Within ωB97X-D3(BJ), the gas-phase reaction between In(CH3)3 and NH2 yielding In(CH2)(CH3)2 and NH3 by abstraction is found to have a charge on In in the first product from Hirshfeld population analysis of 0.58 e, a N-H distance (new bond, second product) of 1.01 Å, a BO_Mayer(N–H) of the new bond in product 2 of 1.00 and a Hirshfeld charge on N in the second product of -0.33 e.